DFT results

compound, symmetry, functional, dimensionless e-ph coupling constant
CaLa3P2Te2, R-3m, linear response in PBEsol, 0.14
hexagonal MoP, -, linear response in PBEsol, 0.27
BeSiY, P63/mmc, linear response in PBEsol, 0.29
Ca3GeN, Pm-3m, linear response in PBEsol, 0.42
AuSb2, Pa-3, linear response in PBEsol, 0.43
ReZn, P-6m2, linear response in PBEsol, 0.67
B2ReTa2, P4/mbm, linear response in PBEsol, 0.43
La2Cu2I, P-6m2, linear response in PBEsol, 0.54
δ-HfN, -, linear response in PBEsol, 0.71
Li5Si2, R-3m, linear response in r2SCAN, 0.26
CIrSc, P213, linear response in PBEsol, 0.58
MoScTc3Zr, R3m, linear response in r2SCAN, 0.89
RhRuZr2, Fm-3m, linear response in PBEsol, 0.62
Pd2Th, I4/mmm, linear response in PBEsol, 0.17
IrRaSb, P213, linear response in PBEsol, 0.19
SbSe2, P-3m1, linear response in PBEsol, 1.13
Ba2PtAuSb2, P-6m2, linear response in PBEsol, 0.39
C14 Laves phase BaNa2, P63/mmc, linear response in PBEsol, 0.15
ZrAl3-type InPd3, -, linear response in PBEsol, 0.07
Nb4C3H, Pm-3m, linear response in PBEsol, 0.59
H4Li4Rh, I4/m, linear response in r2SCAN, 0.32
Ga2In2Sr, I4/mmm, linear response in PBEsol, 0.35
Ga2Ge2K, I4/mmm, linear response in PBEsol, 0.45
In2LiRh, Fm-3m, linear response in PBEsol, 0.35
Sc2Rh4PbBi, P4/mmm, linear response in PBEsol, 0.32
IrMo, P4/mmm, linear response in r2SCAN, 0.38
LaSn2, Cmmm, linear response in PBEsol, 0.52
PSi, Fm-3m, linear response in PBEsol, 0.58
Ag5GaO2, P-3m1, linear response in PBEsol, 0.14
Te4TiZr, P2/m, linear response in PBEsol, 0.37
TeTh, Pm-3m, linear response in PBEsol, 0.11
GePbPt5, P4/mmm, linear response in PBEsol, 0.09